First-principles data

| compound | space group | system | method | result |
|---|---|---|---|---|
| Sn2PbSi5 | P-42m | - | SevenNet-0 (machine-learned potential) | C44 19.30 GPa; Poisson's ratio (Hill) 0.366; speed of sound (longitudinal, polycrystalline) 4.166 km/s; v_t (polycrystal) 1.917 km/s; elastic Debye temperature θ_D 215.7 K |
| SnSi₃Ge₄ | No. 25 | - | DFT-r2SCAN | min. optical phonon freq. at Γ (imag. as negative) 67.29 cm-1 |
| HfZr₂GeO₈ | No. 10 | - | MACE-MPA-0+D3(BJ) (machine-learned potential) | volume per atom 12.1 Å³ per atom |
| TiTa | No. 65 | uniaxially strained by -0.8% along [100] | PET-OMAD-S (machine-learned potential) | energy relative to the unstrained structure 0.132 meV per atom; uniaxial tensile stress (negative in compression) -0.298 GPa |